With r2SCAN+U, we obtain for Cr2W2O9 (R-3c) a ΔG(*OH) of 0.70 eV. With r2SCAN+U, we obtain for olivine-type MnCaGeO4 a ΔG(*OH) of -0.06 eV, an O₂ evolution overvoltage of 0.58 V, a ΔG_O* − ΔG_OH* of 1.60 eV and an absolute difference between 1.6 eV and the free energy change of the OH-to-O step of 0.00 eV. Calculations on poitevinite (CuSO4·H2O) with r²SCAN yield a ΔG(*OH) of 2.19 eV, a ΔG_O* − ΔG_OH* of 2.49 eV and an absolute difference between 1.6 eV and the free energy change of the OH-to-O step of 0.89 eV. Calculations on VSc2O5 (P1) with r2SCAN+U yield a ΔG(*OH) of 0.13 eV, an O₂ evolution overvoltage of 1.48 V, a ΔG_O* − ΔG_OH* of 0.61 eV and an absolute difference between 1.6 eV and the free energy change of the OH-to-O step of 0.99 eV.